Calculated properties

Na2Si2O5 in P21/c by DFT-HSE06 → calculated band gap 6.38 eV
Sr4Cd2As2Se3 in P63/mmc by DFT-HSE06 → calculated band gap 1.67 eV
Cs2Mg2S3 in C2/m by DFT-HSE06 → calculated band gap 3.47 eV
KTh2O2 in I4/mmm by DFT-HSE06 → calculated band gap 0.00 eV